With r²SCAN+rVV10, we obtain for PbSe (111) (Fm-3m)/Ag2ZnSiS4 (010) (Pc) a work of separation per unit area of 0.26 J m-2, a shortest interatomic distance across the interface of 3.11 angstrom and an interfacial dipole energy of -0.26 eV.

Calculations on CoSi (100) (P2_13)/NbN (100) (Fm-3m) with r²SCAN+rVV10 yield a work of separation per unit area of 2.73 J m-2, a shortest interatomic distance across the interface of 2.10 angstrom and a contact potential difference Φ(CoSi) − Φ(NbN) of 1.50 eV.

Calculations on a TiAl (101) coating on Ta-terminated Ta2N (10−11) (ε-Fe2N structure) with r²SCAN+rVV10 (remark: this method failed its lab check) yield an interface separation energy of 4.37 J m-2, an effective work of adhesion min(W_sep, 2γ_metal) of 4.09 J m-2 and a contact angle (CA) of 0 deg.

Calculations on Pca21 ZrO2(210) on P63mc GaN(11-20) with r²SCAN+rVV10 yield a work of separation per unit area of 1.59 J m-2, a shortest interatomic distance across the interface of 1.91 angstrom and an interfacial dipole energy of -0.52 eV.

With r²SCAN+rVV10, we obtain for AlInP2 (100) (P-4m2) [zincblende (110)]/GaAs (110) (F-43m) a work of separation per unit interface area of 1.97 J m-2, a shortest interatomic distance across the interface of 2.36 angstrom and a dipole at the interface of 0.04 eV.

With r²SCAN+rVV10, we obtain for R-3m CdCN2(01-12) on R-3m B6O(01-12) a work of separation per unit area of 2.12 J m-2, a shortest interatomic distance across the interface of 1.47 angstrom and an interfacial dipole energy of -2.28 eV.

Calculations on P-6m2 TaN(10-10) on Immm LiC(101) with r²SCAN+rVV10 (remark: this method failed a lab check: work of separation) yield a work of separation per unit area of 0.37 J m-2.

Calculations on Ca3SiO (110) (Pnma)/BaAu2P4 (011) (Fddd) with r²SCAN+rVV10 yield a work of separation per unit area of 1.74 J m-2, a shortest interatomic distance across the interface of 2.28 angstrom and an interfacial dipole energy of -1.66 eV.

With r²SCAN+rVV10, we obtain for K2SnCl6 (100) (Fm-3m)/PbSe (100) (Fm-3m) a work of separation per unit area of 0.18 J m-2, a shortest interatomic distance across the interface of 3.36 angstrom and an interfacial dipole energy of -0.33 eV.

Calculations on MgGeP2 (110) (I-42d)/Sr2B2O5 (001) (P2_1/c) with r²SCAN+rVV10 yield a work of separation per unit area of 1.17 J m-2, a shortest interatomic distance across the interface of 1.99 angstrom and an interfacial dipole energy of 3.06 eV.

With r²SCAN+rVV10, we obtain for a CoAl (110) coating on B-terminated ZrB2 (0001) (aluminium diboride structure) an interface separation energy of 4.74 J m-2, an effective work of adhesion min(W_sep, 2γ_metal) of 4.74 J m-2, a contact angle (CA) of 39 deg and an interlayer distance at the interface of 1.84 angstrom.

Calculations on BaZnF4 (010) (Cmc2_1)/BN (0001) (P6_3/mmc) with r²SCAN+rVV10 yield a work of separation per unit area of 0.31 J m-2, a shortest interatomic distance across the interface of 2.60 angstrom and an interfacial dipole energy of -0.01 eV.